Sr4AuN2I (R-3m, rhombohedral), neutral vacancy on the gold sublattice, 32-atom cell, from the pure elements by r2SCAN+D3(BJ) (remark: doubtful: it includes the strain energy of another functional's geometry) => formation energy 0.9 eV
Mn8Co4Si3Ge (P-43m, cubic) by DFT-r2SCAN (remark: doubtful) => volume 11 Å³/atom
GeSi5C5Sn (P2, monoclinic) by DFT-r2SCAN => lattice constant a 4.681 Å, lattice constant b 4.675 Å, lattice constant c 7.332 Å
LaPtGa3 (I4mm, tetragonal), (100) face, 4.3 Å film by DFT-r2SCAN => work function 4.1 eV
NbW2Mo5 (I4/mmm, tetragonal), neutral molybdenum-on-niobium antisite, 32-atom cell by DFT-HSE06 => density of states within about 0.4 eV of the Fermi level 0.388 states/eV per atom
Cs2CuAuBr6 (I4/mmm, tetragonal) by DFT-PBEsol => electron effective mass 0.28 m_e
Sc6PtSe2 (P-62m, hexagonal), neutral platinum-on-scandium antisite (4-fold site), 27-atom cell, from the pure elements by r2SCAN+SOC (remark: doubtful: it includes the strain energy of another functional's geometry) => formation energy -0.9 eV
WS2 (Pmn2_1, orthorhombic) by rVV10 => density of states within about 0.4 eV of the Fermi level 0.314 states/eV per atom